Calculated properties

As$_{4}$CuGeInSn (space group I$\bar{4}$, no. 82) was studied in HSE06 with spin-orbit coupling, where its spin–orbit lowering of the HSE06 gap E$_{g}$ equals 0.00 eV.